Task: estimate the PET-OMAD-S+D3(BJ) (machine-learned potential) result for Cs2TlVSe4 [I-42m].
Answer: lowest optical-branch frequency at the BZ center (negative for an imaginary mode) 31.78 cm⁻¹

Q: What does DFT (PBEsol) give for Hg1 S2 Sn1 [R3̄m]?
A: The lowest optical-branch frequency at the BZ center (negative for an imaginary mode) is 20.54 cm⁻¹.

Q: What does DFT (PBEsol) give for Al5 Ni4 Ti1 [P4/mmm]?
A: The lowest optical-branch frequency at the BZ center (negative for an imaginary mode) is 94.73 cm⁻¹.

Task: estimate the DFT (PBEsol) result for Al1 Ni1 Sc2 [P4/mmm].
Answer: lowest optical-branch frequency at the BZ center (negative for an imaginary mode) 118.0 cm⁻¹

Task: estimate the PET-OMat-S (machine-learned potential) result for Au3Cu2Zn3 [P-62m].
Answer: lowest optical-branch frequency at the BZ center (negative for an imaginary mode) 48.31 cm⁻¹

Task: estimate the DFT (PBEsol) result for La5As4Bi [R-3m].
Answer: lowest optical-branch frequency at the BZ center (negative for an imaginary mode) 48.50 cm⁻¹

Task: estimate the DFT (PBEsol) result for Al1 Co1 Ir1 Mn1 [F4̄3m].
Answer: lowest optical-branch frequency at the BZ center (negative for an imaginary mode) 192.1 cm⁻¹

Q: What does MACE-MPA-0 (machine-learned potential) give for CaMnNiP2 [I-4m2]?
A: The lowest optical-branch frequency at the BZ center (negative for an imaginary mode) is 148.8 cm⁻¹.

Task: estimate the DFT (PBEsol) result for C1 Mn6 N2 [P3̄1m].
Answer: lowest optical-branch frequency at the BZ center (negative for an imaginary mode) 184.0 cm⁻¹

Task: estimate the DFT (PBEsol) result for Cu2 La3 Sn2 [Immm].
Answer: lowest optical-branch frequency at the BZ center (negative for an imaginary mode) 32.82 cm⁻¹

Q: What does EAM (force field) give for Co2 Ni1 Pd3 [P3m1]?
A: The lowest optical-branch frequency at the BZ center (negative for an imaginary mode) is 50.06 cm⁻¹.

Q: What does DFT (PBEsol) give for Ag1 Al1 Co1 Ti1 [P4mm]?
A: The lowest optical-branch frequency at the BZ center (negative for an imaginary mode) is 105.4 cm⁻¹.

Q: What does EAM (force field) give for Pd3 Pt4 [Immm]?
A: The lowest optical-branch frequency at the BZ center (negative for an imaginary mode) is 49.02 cm⁻¹.

Q: What does DFT (PBEsol) give for B2 Hf2 In1 [Cmmm]?
A: The lowest optical-branch frequency at the BZ center (negative for an imaginary mode) is 105.5 cm⁻¹.

Task: estimate the DFT (PBEsol) result for H2 Sr2 Te1 [I4/mmm].
Answer: lowest optical-branch frequency at the BZ center (negative for an imaginary mode) 89.36 cm⁻¹

Q: What does MACE-MPA-0 (machine-learned potential) give for Al1 Cr1 Mn1 [I4mm]?
A: The lowest optical-branch frequency at the BZ center (negative for an imaginary mode) is 193.6 cm⁻¹.

Q: What does DFT (PBEsol) give for Nb2 Pt3 [Immm]?
A: The lowest optical-branch frequency at the BZ center (negative for an imaginary mode) is 85.74 cm⁻¹.

Task: estimate the DFT (PBEsol) result for Ga3 Nb4 V1 [I4/mcm].
Answer: lowest optical-branch frequency at the BZ center (negative for an imaginary mode) 79.89 cm⁻¹

Q: What does SevenNet-l3i5 (machine-learned potential) give for Mo1 Nb1 Ti1 Zn1 [P4mm]?
A: The lowest optical-branch frequency at the BZ center (negative for an imaginary mode) is 119.0 cm⁻¹.

Q: What does DFT (PBEsol) give for MoGeSi [P4/mmm]?
A: The lowest optical-branch frequency at the BZ center (negative for an imaginary mode) is 157.7 cm⁻¹.

Q: What does MACE-MPA-0+D3(BJ) (machine-learned potential) give for Al1 As5 B1 Ga3 [Imm2]?
A: The lowest optical-branch frequency at the BZ center (negative for an imaginary mode) is 56.35 cm⁻¹.

Q: What does DFT (PBEsol) give for Fe3Pd5 [P4/mmm]?
A: The lowest optical-branch frequency at the BZ center (negative for an imaginary mode) is 66.70 cm⁻¹.

Q: What does DFT (PBEsol) give for Al5 Fe4 Ni1 [P4/mmm]?
A: The lowest optical-branch frequency at the BZ center (negative for an imaginary mode) is 111.3 cm⁻¹.

Task: estimate the DFT (PBEsol) result for Sr2AgZn [Amm2].
Answer: lowest optical-branch frequency at the BZ center (negative for an imaginary mode) 84.27 cm⁻¹